Within DFT (PBEsol), the (11-20) surface of In5As2Sb3 (space group R3m) (6.7 Å film) is found to have a CBM depth below vacuum of 4.50 eV.
VMnSi4 (space group #12) was studied in MACE-MPA-0 (machine-learned potential), where its volume per atom equals 12.0 Å^3/atom.